Calculated properties

formula & symmetry & case & method & remark & result \\
\hline
alpha-quartz silica & - & native O interstitial, charge 0, C1 symmetry, local vibrational mode: the highest of 2, in a phonon gap & RPBE at r²SCAN's lattice & its lab check passed, but had no case like this & ω_harm 953 cm⁻¹ \\
bixbyite indium oxide & - & O-site C complexed with interstitial H, charge +1, C1 symmetry, local vibrational mode: the 3rd highest of 6, a bend or wag of H across its bond to C & r2SCAN meta-GGA & - & ω_harm 918 cm⁻¹; harmonic frequency with ¹³C substituted for ¹²C at the defect C atom 917 cm⁻¹; ¹⁸O-labelled mode wavenumber in the harmonic approximation (label replacing one ¹⁶O at 1.49 Å from the C of the defect) 917 cm⁻¹ \\
Si(100)-(2×1):H with one H bonded to each Si of every dimer & - & loss peak (mostly the Si-H stretch of SiH bonded to three Si) in the infrared difference spectrum (after less before, reacting groups only, field normal to the surface, 20 cm-1 line width) of the step Si-H* + SiMe3Cl → Si-SiMe3* + HCl, cell covering 1.2 square nanometres & r²SCAN+rVV10 & the product may have lower forms & harmonic vibrational wavenumber ν̃ 2157 cm⁻¹ \\
4H-SiC & P63mc & interstitial F next to interstitial O, 4H polytype, charge -1, Cs symmetry, local vibrational mode: the only one, an asymmetric C-O-Si stretch & HSE06 at r²SCAN's lattice & - & ω_harm 1219 cm⁻¹ \\
hydroxylated α-Al2O3(0001) (15.3 bridging OH/nm²) & - & band of the Mo-O stretch of O bonded to Al and Mo (mixed with the bend of OH bonded to Mo; one mode per cell) at the reacting site after the step O-MoF5* + H2O → O-MoF4(OH)* + HF (earlier: MoF6 binds at O-H and loses F as HF), cell covering 1.4 square nanometres & rev-vdW-DF2 & such values missed their lab check in r2SCAN+rVV10; the product may have lower forms & harmonic vibrational wavenumber ν̃ 857 cm⁻¹ \\
cubic boron nitride & - & native N interstitial, charge -1, D2d symmetry, local vibrational mode: the highest of 2, mainly a stretch of N-N & RPBE at r²SCAN's lattice & - & ω_harm 1647 cm⁻¹ \\
monoclinic gallium oxide & - & O-site N complexed with interstitial H, charge 0, at a 3-fold site of O, Cs symmetry, local vibrational mode: the highest of 3, mainly a stretch of N-H & PBEsol at r²SCAN's lattice & - & ω_harm 3010 cm⁻¹ \\
H-covered In0.5Ga0.5P(001)-2×2 & - & band of the scissor of PH2 bonded to P (one mode per cell) at the reacting site after the step PH3(g) + H* → PH2* + H2(g) (at a surface P atom; with one H on each dimer), cell covering 1.3 square nanometres & r²SCAN+rVV10 & the product may have lower forms & harmonic vibrational wavenumber ν̃ 1092 cm⁻¹; ν̃_harm with H replaced by ²H 785 cm⁻¹ \\
bare monoclinic HfO2 (-111) slab & - & band of the Hf-Cl stretch of Cl bonded to Hf (one mode per cell) at the reacting site after the step HfCl4 → HfCl3* + Cl*, cell covering 1.3 square nanometres & DFT (PBEsol) & such values missed their lab check in r2SCAN+rVV10; the product may have lower forms & harmonic vibrational wavenumber ν̃ 394 cm⁻¹ \\
β-Si3N4(0001) with 6.0 NH2 and 6.0 NH per nm² & - & band of the Si-N stretch of NH2 bonded to Si (mixed with the motion of the slab's own bonds; one mode per cell) at the reacting site after the step N-MoF5* + NH3 → N-MoF4(NH2)* + HF (earlier: MoF6 binds at N-H and loses F as HF; one surface proton had also moved), 1.5 nm² cell & rev-vdW-DF2 & such values missed their lab check in r2SCAN+rVV10; the product may have lower forms; less sure, as it couples to atoms that were held & harmonic vibrational wavenumber ν̃ 821 cm⁻¹ \\
Ge(100)-(2×1):H with one H bonded to each Ge of every dimer & - & band of the bend of GeH bonded to three Ge (8 modes per cell) at the reacting site before the step Ge-H* + Hf(NMe2)4 → Ge-Hf(NMe2)3* + HNMe2, cell covering 1.3 square nanometres & rev-vdW-DF2 & - & intensity-weighted band center in the harmonic approximation 517 cm⁻¹ \\
InGaZnO4 & P2/m & N on O's site next to Si on Ga's site, Ga and Zn ordered in rows, charge 0, C1 symmetry, local vibrational mode: the 2nd highest of 4, mainly a stretch of O-Si & RPBE at r²SCAN's lattice & its lab check passed, but had no case like this & ω_harm 821 cm⁻¹ \\
(NH2 + H)/AlN(10-10) at full coverage (one NH2 atop each surface Al, one H atop each surface N) & - & gain peak (mostly the symmetric N-H stretch of NH2 bonded to Al and Hf) in the infrared difference spectrum (after less before, reacting groups only, field normal to the surface, 20 cm-1 line width) of the step N-H* + HfCl4 → N-HfCl3* + HCl, cell covering 0.9 square nanometres & r²SCAN+rVV10 & noisy force constants; the product may have lower forms & harmonic vibrational wavenumber ν̃ 3398 cm⁻¹ \\
otherwise H-terminated Si0.5Ge0.5(001)-(2×1) & - & band of the Si-Si stretch of SiH3 bonded to Si (mixed with the motion of the slab's own bonds; 2 modes per cell) at the reacting site after the step Si2H6(g) → SiH3* + SiH3* (at the two atoms of one dimer (bare Si and bare Si)), cell covering 2.5 square nanometres & rev-vdW-DF2 & the product may have lower forms & intensity-weighted band center in the harmonic approximation 449 cm⁻¹ \\
gaseous MnOCl2⁺ & - & quintet, rearranged, cation of: dichlorooxomanganese & ωB97X-D3(BJ) & - & harmonic vibrational frequency of mode 1 of 6 (ascending order) 74 cm⁻¹; harmonic vibrational frequency of mode 2 of 6 (ascending order) 85 cm⁻¹; harmonic vibrational frequency of mode 3 of 6 (ascending order) 246 cm⁻¹; harmonic vibrational frequency of mode 4 of 6 (ascending order) 502 cm⁻¹; harmonic vibrational frequency of mode 5 of 6 (ascending order) 594 cm⁻¹; harmonic vibrational frequency of mode 6 of 6 (ascending order) 792 cm⁻¹ \\
uncovered (0001) face of ruthenium & - & band of the antisymmetric Ru-O stretch of O bonded to three Ru (4 modes per cell) at the reacting site after the step O2 → O* + O* (O2 dissociates at its O-O bond), cell covering 1.0 square nanometres & rev-vdW-DF2 & such values missed their lab check in r2SCAN+rVV10; the product may have lower forms & intensity-weighted band center in the harmonic approximation 411 cm⁻¹ \\
clean Si0.25Ge0.75(001)-2×1 & - & band of the bend of SiH bonded to two Ge and Si (2 modes per cell) at the reacting site after the step GeH4(g) → GeH3* + H* (at the two atoms of one dimer (bare Si and bare Si)), 2.5 nm² cell & r²SCAN+rVV10 & the product may have lower forms & intensity-weighted band center in the harmonic approximation 611 cm⁻¹; ν̃_harm with H replaced by ²H 459 cm⁻¹ \\